First-principles data

Calculations on a hydrogen-for-oxygen substitution (5-fold site) in orthorhombic Na₂RbBO₃ (No. 59) (with 16.7% hydrogen) with LAK yield a computed energy gap between occupied and unoccupied states of 0.000 eV.

With PBE+D3, we obtain for a selenium-for-phosphorus substitution (site 2 of 2) in rhombohedral In₅NP₂As₂ (No. 160) (with 25% selenium) a computed energy gap between occupied and unoccupied states of 0.000 eV.

Calculations on a neutral vacant silicon site (site 5 of 9) in monoclinic Ge₅Si₉ (No. 8) (42-atom supercell) with DFT (r2SCAN) yield a computed energy gap between occupied and unoccupied states of 0.000 eV.

Calculations on trigonal MoSSe (No. 156) with GFN1-xTB (tight binding) (remark: doubtful: it relaxed to a cell whose proportions differ from the given one's by over 8%) yield a computed energy gap between occupied and unoccupied states of 0.096 eV.

With DFT (r2SCAN), we obtain for monoclinic ZnBe₃O₃Se (No. 6) a computed energy gap between occupied and unoccupied states of 0.814 eV.

With HSE03, we obtain for Co substituting for Ga (site 1 of 2) in InGa2AlO6 (Cm) (1 in 6) a computed energy gap between occupied and unoccupied states of 2.893 eV, a total spin moment ms of the cell of 4 Bohr magnetons and a highest spin moment of any atom of 2.905 Bohr magnetons.

Calculations on a selenium-for-nitrogen substitution (site 2 of 8) in monoclinic ordered Si₁.₅Ge₁.₅N₄ (No. 6) (with 12.5% selenium) with AM05 yield a computed energy gap between occupied and unoccupied states of 0.000 eV.

Calculations on a neutral vacant tin site (site 2 of 3) in triclinic ordered Sn₀.₁₈₇₅Si₀.₃₁₂₅Ge₀.₅ (No. 1) (32-atom supercell) with DFT-PBE yield a computed energy gap between occupied and unoccupied states of 0.000 eV.

With r²SCAN+rVV10, we obtain for a sulfur-for-arsenic substitution in cubic PtAs₂ (No. 205) (with 12.5% sulfur) a computed energy gap between occupied and unoccupied states of 0.000 eV.

With hybrid DFT (HSE06), we obtain for neutral antisite tellurium on the bismuth sublattice in a sheet of BiSrTe₂F (20-atom supercell) a computed energy gap between occupied and unoccupied states of 0.000 eV.

Calculations on a carbon-for-nitrogen substitution (site 3 of 3) in rhombohedral Sc₄YN₅ (No. 166) (with 20% carbon) with revTPSS yield a computed energy gap between occupied and unoccupied states of 0.000 eV.

With DFT (r2SCAN), we obtain for Sb substituting for S (next to 3 Mo) in WMoS2Te2 (P3m1) (12.5% Sb) a computed energy gap between occupied and unoccupied states of 0.000 eV.

With DFT-PBE, we obtain for Bi substituting for Se (site 2 of 3) in Pb4SnSe5 (R-3m) (20% Bi) a computed energy gap between occupied and unoccupied states of 0.000 eV.

With PBE+D3(BJ), we obtain for a neutral vacant selenium site (site 3 of 3) in monoclinic BiSb₃Se₃Te₃ (No. 8) (30-atom supercell) a computed energy gap between occupied and unoccupied states of 0.114 eV.

Calculations on a mercury-for-zinc substitution in cubic ZnO (No. 216) (sublattice concentration 1/16) with r²SCAN+D4 yield a computed energy gap between occupied and unoccupied states of 0.729 eV.

With DFT-PBEsol, we obtain for a neutral Ga vacancy in Ga2NAs (P-4m2) (32-atom cell) a computed energy gap between occupied and unoccupied states of 0.000 eV.

Calculations on rhombohedral ordered PbS₀.₅Se₀.₅ (No. 166) (biaxially strained by +1.5% in the (0001) plane ({111} in cubic notation)) with DFT-PBEsol yield a computed energy gap between occupied and unoccupied states of 0.031 eV.

With HSE06@PBE, we obtain for a gold-for-zinc substitution in cubic ZnN₂O₆ (No. 205) (sublattice concentration 1/4) a computed energy gap between occupied and unoccupied states of 2.274 eV, a total spin moment ms of the cell of 1 Bohr magnetons and a highest spin moment of any atom of 0.524 Bohr magnetons.

With LDA+U, we obtain for a neutral vacant manganese site in monoclinic V₂Mn₂O₇ (No. 12) (33-atom supercell) a computed energy gap between occupied and unoccupied states of 0.000 eV.

With PBE+D3(BJ), we obtain for cubic BiNa₃ a computed energy gap between occupied and unoccupied states of 0.000 eV.

Calculations on neutral antisite arsenic on the aluminum sublattice (next to 1 As and 3 P) in rhombohedral ordered AlP₀.₅As₀.₅ (No. 160) (28-atom supercell) with mBJ yield a computed energy gap between occupied and unoccupied states of 0.883 eV.

Calculations on a neutral vacant oxygen site (next to 1 Ga and 3 In) in hexagonal AlGaIn₂O₆ (No. 187) (30-atom supercell) with PBE0@PBE yield a computed energy gap between occupied and unoccupied states of 1.519 eV.

With DFT-PBEsol, we obtain for a neutral vacant ruthenium site in marcasite-type RuAs₂ (No. 58) (24-atom supercell) a computed energy gap between occupied and unoccupied states of 0.000 eV.

With r²SCAN+D3(BJ), we obtain for an iodine-for-selenium substitution (next to 3 Sn) in trigonal Sn₃ZrSe₈ (No. 164) (with 6.25% iodine) a computed energy gap between occupied and unoccupied states of 0.000 eV.